Calculated properties

Y2PI (P63/mmc), no spin / r2SCAN / volume 26.6 Å³ per atom
ZnNi<sub>4</sub>Sc (F-43m) / r2SCAN / volume 12.5 Å³ per atom